DFT results

r2SCAN predicts that the Ta2ZnSr3O9(0001) surface in P-3m1 (half a plane of Zn termination above Sr, from the bulk band edges) has a VBM depth below vacuum of 4.84 eV. r2SCAN with HSE06 band edges gives W vacancy in Mg3WN4 in Pmn21 (remark: further charges may be stable) a (3+/2+) charge transition level above the VBM of 0.03 eV, a (3+/2+) charge transition level below the CBM of 4.79 eV, a (2+/+) charge transition level above the VBM of 1.96 eV, a (2+/+) charge transition level below the CBM of 2.86 eV, a (+/0) charge transition level above the VBM of 2.73 eV and a (+/0) charge transition level below the CBM of 2.10 eV. r2SCAN with HSE06 band edges gives chromium incorporated on the scandium sublattice in zircon-type VScO4 in I41/amd a (3+/2+) charge transition level above the VBM of 0.30 eV, a (3+/2+) charge transition level below the CBM of 3.87 eV, a (2+/+) charge transition level above the VBM of 0.91 eV, a (2+/+) charge transition level below the CBM of 3.26 eV, a (+/0) charge transition level above the VBM of 1.31 eV and a (+/0) charge transition level below the CBM of 2.86 eV. HSE06 predicts that the Sn2TeSe3(2 0 -1) surface in Pm (Se termination above Sn and Te, from the bulk band edges) has a conduction band minimum below the vacuum level of 5.10 eV. r2SCAN predicts that wolframite-type TaScO4 has a minimum tantalum–oxygen bond distance d_min of 1.89 Å and a minimum scandium–oxygen bond distance d_min of 2.08 Å. r2SCAN gives the Ga2Pt2Ba(1 0 0) surface in P21/c (Ga termination above Pt and Ba) a mean tensile surface stress (τ11 + τ22)/2 of 0.9 N/m. r2SCAN gives a neutral vacancy on the copper sublattice in monoclinic wolframite-type WCuO4 (μ_Cu at the Cu-rich limit) a formation energy before geometry optimization of 4.41 eV. HSE06 gives C on O's site next to Nb on Zr's site in monoclinic ZrO2 in P21/c (remark: the host may rearrange around C_O–Nb_Zr(+5); C_O–Nb_Zr(+5) may not be converged; the host may rearrange around C_O(+4)) a pair binding energy (C_O^{4+} + Nb_Zr^{+} → (C_O–Nb_Zr)^{5+}, energy released on pairing) of -0.39 eV. r2SCAN predicts that a self-trapped electron in Sr6CaHf(BO3)6 in R-3 has a trapping energy of 1.00 eV, a trap level below the conduction band edge of 2.38 eV and a strain energy of the distorted lattice of 1.38 eV. PBE0 predicts that a complex of germanium incorporated on the aluminum sublattice and scandium incorporated on the aluminum sublattice in wurtzite AlN in P63mc has a (+/-) charge transition level above the VBM of 4.99 eV. r2SCAN+rVV10 predicts that the (210) surface of Mg3CdSe4 in P-43m (ending in half a plane of MgCd over 2 Se) has a surface relaxation Δz of the outer Cd atoms (relative to the slab center, outward positive) of -0.58 Å and a surface relaxation Δz of the outer Mg atoms (relative to the slab center, outward positive) of -1.35 Å. r2SCAN+rVV10 gives S/Sb site exchange in stibnite Sb2S3 in Pnma (charge: 0) a close anti-site pair energy of 2.57 eV. r2SCAN with HSE06 band edges predicts that N on Bi's site in Zr2Pt2GaBi in I-42d (in the growth that favours it most) has a ΔEf(q = 0) with the Fermi energy at the VBM of 6.13 eV, a ΔEf(q = -1) with the Fermi energy at the VBM of 6.33 eV, a ΔEf(q = -2) with the Fermi energy at the VBM of 6.83 eV, a ΔEf(q = -3) with the Fermi energy at the VBM of 7.78 eV and a ΔEf(q = -4) with the Fermi energy at the VBM of 8.97 eV. r2SCAN gives the (10-12) surface of MgRhTeO6 in P-31c (ending in 2 O over 2 O and RhTe) a surface relaxation Δz of the outer O atoms (relative to the slab center, outward positive) of 0.04 Å. r2SCAN gives the (010) surface of Au4Ga in Cmmm (ending in 2 Au over Ga) a surface relaxation Δz of the outer Au atoms (relative to the slab center, outward positive) of -0.04 Å. HSE06 gives the (001) surface of MgFeCrO4 in Imma (ending in half a plane of Mg over 2 O, from the bulk band edges) a conduction band minimum below the vacuum level of 3.08 eV. DD-RSH-CAM predicts that interstitial hydrogen in Cd8Te7Se in F-43m has a (+/-) charge transition level above the VBM of 1.46 eV and a (+/-) charge transition level below the CBM of 0.33 eV. r2SCAN+U predicts that the Sr2NiP2O8(1 0 0) surface in P21/c (half a plane of Sr2O2 termination above PO) has a surface relaxation Δz of the outer Sr atoms (relative to the slab center, outward positive) of -0.23 Å and a surface relaxation Δz of the outer O atoms (relative to the slab center, outward positive) of 0.08 Å. r2SCAN predicts that the (10-2) surface of Hf(SeO3)2 in P21/c (ending in O over O and O) has a surface relaxation Δz of the outer O atoms (relative to the slab center, outward positive) of -0.01 Å. r2SCAN gives the Zn20Ru2Y(1 1 0) surface in Fd-3m (5 Zn termination above 2 Zn) a work function φ of 4.24 eV. r2SCAN+rVV10 predicts that SnCdAg2S4 in I-42m has a V/N of 24.2 Å³ per atom. HSE06 gives the orthorhombic GaFeO3(1 0 0) surface (3 O termination above Fe2Ga2O3, from the bulk band edges) a VBM depth below vacuum of 7.93 eV. r2SCAN with HSE06 band edges gives S on Ga's site in hexagonal Ga2S3 in P61 (site 6a at 0.02 0.36 0.66) a number of singly occupied orbitals in the +1 charge state of 0.00, a number of singly occupied orbitals in the 0 charge state of 1, a number of singly occupied orbitals in the -1 charge state of 0.00, a number of singly occupied orbitals in the -2 charge state of 1 and a number of singly occupied orbitals in the -3 charge state of 0.00. HSE06 predicts that the MgF2(1 1 0) surface in Pa-3 (F termination above Mg2F2, from the bulk band edges) has a conduction band minimum below the vacuum level of 0.85 eV.